First-principles data

## Hf₂S₆Sn [P3̄m1, No. 164], at p = 1.5 GPa
r2SCAN+D3(BJ) results
atomic volume: 21.6 Å³/atom

## AsTi₆Zn₂ [P6̄2m, No. 189]
PBEsol results
frequency of the lowest Γ-point optical mode (negative values denote imaginary frequencies): 130.8 cm-1